First-principles data

With r2SCAN-D4//ωB97X-D3(BJ), we obtain for the vapor-phase ligand metathesis of SiCl4 with Si2H6 giving SiHCl3 and SiH3SiH2Cl (remark: not checked against measurements) an enthalpy of activation at 298 K (singlet pathway, from separated reactants) of 170.0 kJ mol⁻¹.